First-principles data

Task: estimate the r2SCAN meta-GGA result for Mg$_{3}$SbN in P6$_{3}$/mmc, No. 194.
Answer: density 4.14 g/cm³, energy above competing phases 10 meV/atom and cohesive energy 3.24 eV/atom

Q: What does r2SCAN meta-GGA give for GaGeAs$_{2}$ in Cm, No. 8?
A: The density is 4.74 g/cm³, the energy above competing phases is 127 meV/atom and the cohesive energy is 3.24 eV/atom.

Task: estimate the r2SCAN+rVV10 result for IrI2Br2 in C2/m.
Answer: density 5.84 g/cm³, energy above competing phases 104 meV/atom and cohesive energy 2.85 eV/atom

Q: What does r2SCAN meta-GGA give for Mo2NiPt3 in Pmma?
A: The density is 16.04 g/cm³, the cohesive energy is 5.80 eV/atom and the states at Fermi level is 0.643 per eV per atom.

Q: What does r2SCAN+rVV10 give for BiTi2O6 in P21212?
A: The density is 6.45 g/cm³, the energy above competing phases is 45 meV/atom and the cohesive energy is 5.89 eV/atom.

Q: What does r2SCAN+rVV10 give for Sc$_{2}$WTe$_{5}$ in P-1, No. 2?
A: The density is 6.61 g/cm³, the energy above competing phases is 41 meV/atom, the cohesive energy is 4.57 eV/atom and the states at Fermi level is 0.19 per eV per atom.

Q: What does r2SCAN+U give for Fe$_{2}$AlO$_{4}$ in C2/c, No. 15?
A: The density is 4.67 g/cm³ and the energy above competing phases is 18 meV/atom.

Task: estimate the r2SCAN meta-GGA result for Rh$_{2}$FeSb in I4/mmm, No. 139.
Answer: density 10.71 g/cm³, energy above competing phases 115 meV/atom, cohesive energy 4.79 eV/atom and states at Fermi level 0.49 per eV per atom

Task: estimate the r2SCAN+rVV10 result for MnP-type RuP.
Answer: density 8.20 g/cm³, energy above competing phases -32 meV/atom, cohesive energy 5.76 eV/atom and states at Fermi level 0.19 per eV per atom
Experimentally, RuP (Pnma) has a density of 8.194 g/cm³ (x-ray).

Task: estimate the r2SCAN meta-GGA result for Al$_{2}$C in R-3m, No. 166 (NSP calculation).
Answer: density 2.76 g/cm³, cohesive energy 4.96 eV/atom and states at Fermi level 0.16 per eV per atom

Task: estimate the r2SCAN+U result for Li$_{4}$Ni$_{3}$Pd$_{3}$Nb$_{2}$O$_{16}$ in P1, No. 1.
Answer: density 5.44 g/cm³ and energy above competing phases 58 meV/atom

Task: estimate the r2SCAN meta-GGA result for HfW$_{4}$C$_{5}$ in R-3m, No. 166.
Answer: density 14.93 g/cm³, cohesive energy 7.77 eV/atom and states at Fermi level 0.32 per eV per atom

Task: estimate the r2SCAN+rVV10 result for RuPoBr$_{6}$ in Cm, No. 8.
Answer: density 5.18 g/cm³, energy above competing phases 71 meV/atom and cohesive energy 2.64 eV/atom

Q: What does r2SCAN+rVV10 give for Ga$_{2}$Se$_{2}$S in Cc, No. 9?
A: The density is 4.66 g/cm³ and the cohesive energy is 3.64 eV/atom.

Q: What does r2SCAN meta-GGA give for Cu$_{6}$In in P3m1, No. 156?
A: The density is 9.01 g/cm³, the energy above competing phases is 18 meV/atom, the cohesive energy is 3.68 eV/atom and the states at Fermi level is 0.29 per eV per atom.

Task: estimate the r2SCAN meta-GGA result for HfFe$_{4}$Al$_{8}$ in I4/mmm, No. 139.
Answer: density 5.64 g/cm³, energy above competing phases -38 meV/atom, cohesive energy 4.49 eV/atom and states at Fermi level 0.41 per eV per atom